DFT results

Calculations on a thin (100)-oriented layer of AuNi2Zn (≈8-Å-thick layer with the outermost Au substituted by Ag, indices in the ordered crystal's lattice basis) with HSE06 (remark: doubtful: the cells may differ in a second way, such as a distortion that only some of them made, so their differences needn't come from the stated change) yield a largest spin moment on one atom of 0.976 μB. Calculations on the (110) face of Ir2Sc3Sn (#123) (8.8 Å thick film) with r²SCAN+D3(BJ)-ATM yield a surface energy of 1.65 J/m². With HSE06, we obtain for the (100) face of Bi3InTe4 (#139) (12.8 Å thick film) a calculated band gap of 0.00 eV. With vdW-DF-C09, we obtain for neutral v_In (next to 4 As) in As4In5Sb (#8) (pure-element reservoirs, 30-atom supercell) (remark: doubtful: it includes the strain energy of another functional's geometry) a formation energy of 2.93 eV. With PET-MAD-S 1.6 (machine-learned potential), we obtain for the (100) surface of TiTaSb (I4/mmm) (4.0 Å film) a surface energy of 1.73 J/m². Calculations on Al4Cu (#166) with r²SCAN yield a lattice constant a of 2.799 Å, a lattice constant c of 33.00 Å, a density of 3.814 g/cm³, a mean distance to the nearest neighbour of 2.669 Å and a shortest distance between two atoms of 2.582 Å. Calculations on Au10BiZn2 (#2) with PBEsol yield a density of states within about 0.4 eV of the Fermi level of 0.349 states/eV per atom. With r²SCAN, we obtain for In substituting for Cd in Cs3CdCl5 (I4/mcm) (1 in 4) a substitution energy of 1.30 eV. Calculations on an ultrathin sheet of S3SeSn2 (#2) (2L) with r²SCAN+rVV10 yield a mean electron effective mass of 0.34 electron masses. With PBEsol, we obtain for neutral v_O (site 3 of 5) in stillwellite-type BLaO5Si (#144) (pure-element reservoirs, 24-atom supercell) a formation energy of 5.75 eV. With LDA, we obtain for the (11-20) surface of CsICl6 (R-3m) (15.0 Å film) an electron affinity of 5.73 eV. Calculations on a neutral Zn vacancy (site 2 of 3) in ZrPt6Zn5 (C2/m) (36-atom cell, from the pure elements) with HSE06 (remark: doubtful: it includes the strain energy of another functional's geometry) yield a formation energy of 1.47 eV. With SevenNet-0 (machine-learned potential), we obtain for Cs2F5OSb (#107) an elastic constant C44 of 5.37 GPa, a Poisson's ratio (Hill average) of 0.302, a longitudinal speed of sound in a polycrystal of 2.174 km/s, a transverse speed of sound in a polycrystal of 1.158 km/s and an elastic Debye temperature of 134.9 K. With v2-sregTM, we obtain for Ge2HfMoZr (#65) a density of states within about 0.4 eV of the Fermi level of 0.353 states/eV per atom. With PBEsol, we obtain for neutral v_Al in AlBaZn2 (#166) (pure-element reservoirs, 32-atom supercell) a formation energy of 0.99 eV. With HSE06, we obtain for the (010) face of Au8Hf2Zn (#71) (9.8 Å thick film) a density of states within about 0.2 eV of the Fermi level of 0.324 states/eV per atom.